First-principles data

Calculations on a (001) slab of WRu₁₂ intermetallic (space group Im3̄) (7.1 Å thick film) with PBEsol yield a density of states within about 0.2 eV of the Fermi energy of 1.222 states/eV per atom.

With r2SCAN, we obtain for MoNi₄ intermetallic (space group I4/m) a density of states within about 0.2 eV of the Fermi energy of 0.983 states/eV per atom.

With optB88-vdW, we obtain for a (001) slab of CaNi₄Sn₆ intermetallic (space group I4̄2m) (4.7 Å thick film) (remark: doubtful: it includes the strain energy of another functional's geometry) a surface energy γ of 0.93 J/m2.

Calculations on the point defect Cd_Al (12-fold site) in YRhAl₅ intermetallic (space group P4/mmm) (dopant: Cd, 5%) with HISS yield a density of states within about 0.4 eV of the Fermi energy of 0.205 states/eV per atom.